Calculated properties

## aqueous [Pt(C2H8N2)(H2O)2]²⁺, square planar, singlet, ligand bound by 2 amine N; ligand, in any protonation state: ethylenediamine
B3LYP-D4/C-PCM with no outer waters results
Pt–N coordination bond length for the ligand's amine group: 2.029 angstrom
r(Pt–O$_{water}$): 2.096 angstrom